| compound | case | functional | remark | Zr 3d5/2 core-level shift with respect to the substrate line [eV] | initial-state Zr 3d5/2 chemical shift referenced to the substrate signal [eV] | final-state contribution to the Zr 3d5/2 core-level shift relative to the substrate peak [eV] |
|---|---|---|---|---|---|---|
| hydroxylated m-ZrO$_{2}$(-111) slab with 4.5 bridge-bonded OH per nm² of surface | surface Zr atom (bonded to 6 O, and to C of the adsorbate; 1.6 Å below the adsorbate-free surface's top heavy atom) beside intact adsorbed pyrrole, adsorbate coverage of 0.75 per nm² | r²SCAN ΔSCF on r²SCAN+rVV10 geometries | its lab check passed, but had no case like this; less sure for a transition metal in a compound | -0.23 | -0.27 | 0.04 |